Simulation summary

Experimentally, Si0.5Ge0.5 (alloy, amorphous) has an optical gap of 1.45 eV (film, hydrogenated a-Si,Ge:H, about 50 at.% Ge, glow discharge, Tauc plot). At the B3PW91 level, ordered Si0.5Ge0.5 in P3m1 (biaxially strained by +2.4% in the (0001) plane) shows a computed VBM–CBM gap of 1.25 eV.